When a (10-10)-oriented Ca3AuSn3Ge2 surface (P-62m, hexagonal) (6.5-Å-thick slab) is calculated with DFT (PBEsol), the near-Fermi-level density of states (DOS, window half-width ≈ 0.2 eV) is 0.364 states/eV per atom.
When Mg2IrZn2 (C2/c, monoclinic) is calculated with r2SCAN meta-GGA, the near-Fermi-level density of states (DOS, window half-width ≈ 0.2 eV) is 0.356 states/eV per atom.